Computed values

Crystal; Case; Method; Remark; Result
gaseous La(OH); name: hydroxolanthanum; r²SCAN-D4//ωB97X-D3(BJ); "not checked against measurements; not a one-electron transition, so may not be a spectrum's first strong band"; vertical ionization energy 5.34 eV
gaseous MnMe(CO)3; name: tricarbonyl(methyl)manganese; r²SCAN-D4//ωB97X-D3(BJ); "not checked against measurements; a ground state's spin is unsure"; "vertical ionization energy 8.58 eV; adiabatic ionization energy 7.95 eV"
gaseous PN; name: phosphorus mononitride; ωB97M-V//ωB97X-D3(BJ); -; vertical ionization energy 11.86 eV
gaseous ReO3F; name: fluorotrioxorhenium; ωB97M-V//ωB97X-D3(BJ); not checked against measurements; "vertical ionization energy 12.61 eV; adiabatic ionization energy 12.25 eV; adiabatic electron affinity 1.94 eV"
gaseous Mo(CO)2(NH3); name: amminedicarbonylmolybdenum; B2GP-PLYP-D3(BJ)//ωB97X-D3(BJ); "not checked against measurements; a ground state's spin is unsure"; "vertical ionization energy 6.86 eV; adiabatic ionization energy 6.65 eV; vertical electron affinity 0.65 eV; adiabatic electron affinity 0.75 eV"
gaseous RhCp(CO)(PMe3); name: carbonyl(cyclopentadienyl)(trimethylphosphine)rhodium; PBE0-D3(BJ)//ωB97X-D3(BJ); not checked against measurements; "vertical ionization energy 6.58 eV; adiabatic ionization energy 6.26 eV"
gaseous BHMe; name: hydrido(methyl)boron; PBE0-D3(BJ)//ωB97X-D3(BJ); not checked against measurements; "vertical ionization energy 8.11 eV; adiabatic electron affinity -0.13 eV; anion vertical detachment energy 0.13 eV"
gaseous CoCl2(OMe2); name: dichloro(dimethyl ether)cobalt; B2GP-PLYP-D3(BJ)//ωB97X-D3(BJ); not checked against measurements; "vertical ionization energy 9.64 eV; adiabatic ionization energy 9.12 eV; vertical electron affinity 1.61 eV; adiabatic electron affinity (the anion is in loosely held pieces) 2.02 eV; anion vertical detachment energy (the anion is in loosely held pieces) 3.06 eV"